Computed values

SCAN predicts that rhombohedral GeTe (remark: without LO-TO splitting) has a maximum zone-center phonon frequency (no LO-TO splitting) of 127 cm-1. In experiments on it, the highest zone-centre phonon is 122 cm⁻¹ (rhombohedral, A1 mode, Raman).

rev-vdW-DF2 predicts that ordered HgS0.5Se0.5 (space group P-4m2, no. 115) (remark: without LO-TO splitting) has a maximum zone-center phonon frequency (no LO-TO splitting) of 217 cm-1.